Calculated properties

Bi3MoO6Cl3 (space group P21/m) / HSE06 / calculated direct band gap 3.35 eV / calculated SOC-corrected band gap 1.94 eV
BaCuSeF (space group P4/nmm, No. 129) / HSE06 / calculated direct band gap 2.61 eV / calculated SOC-corrected band gap 2.53 eV / volumetric mass density 6.00 g/cm3 / E$_{compound}$ − E$_{competing}$ phases -22 meV per atom [measured: band gap 3.0 eV (P4/nmm, 298 K, bulk, undoped), band gap 3.0 eV (298 K, bulk sample, undoped)]
body-centered tetragonal zinc(II) oxide / HSE06 / calculated direct band gap 2.50 eV / volumetric mass density 5.41 g/cm3 / E$_{compound}$ − E$_{competing}$ phases 24 meV per atom [measured: ZnO (P63mc): band gap 3.2 eV (bulk), density 5.606 g/cm³ (bulk)]
MgHf2N3F (space group R-3m) / HSE06 / calculated direct band gap 2.95 eV / calculated SOC-corrected band gap 2.19 eV
AgBeAuO4 (space group Cmme) / HSE06 / calculated direct band gap 1.54 eV / calculated SOC-corrected band gap 1.51 eV